1. second transition state in the aqueous cleavage of the Si-O bond of SiF-O at a corner of the prism Si6O9, on the edge between its two triangles, whose other corners bear H (a cluster model of SiO2) by HF, 3 further explicit waters, etchant at 1 mol/L, associative path; at this point: Si-O forms: B3LYP-D4/C-PCM Si–O distance to the leaving group 1.667 Å, imaginary frequency magnitude 78 cm^-1, silicon–oxygen separation along the forming bond 3.057 Å, angle between the incoming and leaving groups at the reaction center 177 °
2. luzonite Ga3AlAs4 (space group P-43m), interstitial Ag, an ordered alloy, in the growth that favours it most, with chemical potentials relative to the elements of 0 eV for Ag: r2SCAN with HSE06 band edges (remark: a lower state may be missing; not checked against measurements) formation energy E_f of the defect with charge +1 for a Fermi level at the top of the valence band 1.30 eV, midgap formation energy 2.14 eV